DFT results

PtAuAg₂ (11-20) [R-3m], 8.4-Å-thick slab / r2SCAN+rVV10 (remark: doubtful: it includes the strain energy of another functional's geometry) / surface energy: 1.6 J/m2
Pb5SSe2Te2 [Imm2], (100) surface, 8.8 Å film / MACE-MPA-0 (machine-learned potential) / surface energy: 0.2 J/m2
NiCu3Al3 [R3m], (11-20) surface, 4.0 Å film / r²SCAN / surface energy: 1.6 J/m2
Ta2NbMo5 [I4/mmm], (100) surface, 9.0 Å film / SevenNet-l3i5 (machine-learned potential) / surface energy: 2.4 J/m2
Au₃InSb₂ (001) [I4/mmm], 8.6-Å-thick slab / PET-MAD-S 1.6 (machine-learned potential) / surface energy: 0.2 J/m2
La₄Au₂Ag₃ (11-20) [P-3m1], 10.2-Å-thick slab / MS-PBEl (remark: doubtful: it includes the strain energy of another functional's geometry) / surface energy: 0.8 J/m2
Ni₂ZnAl₂ (0001) [P-3m1], 4.9-Å-thick slab / DFT-LDA (remark: doubtful: it includes the strain energy of another functional's geometry) / surface energy: 1.9 J/m2
Ba₂ThAg₂Se₅ (010) [C2/m], 4.3-Å-thick slab / HISS (remark: doubtful: it includes the strain energy of another functional's geometry) / surface energy: 0.5 J/m2
YZnNiGe₂ (100) [I-4m2], 6.0-Å-thick slab / SevenNet-l3i5 (machine-learned potential) / surface energy: 0.9 J/m2
La₂YCu₃O₆ (110) [C2/m], 7.2-Å-thick slab / SevenNet-0 (machine-learned potential) / surface energy: 0.6 J/m2
LaNiGe2 [Pnma], (001) surface, 15.7 Å film / DFT-LDA (remark: doubtful: it includes the strain energy of another functional's geometry) / surface energy: 1.4 J/m2
CsPbTlCl6 [P312], (11-20) surface, 10.8 Å film / r²SCAN / surface energy: 0.1 J/m2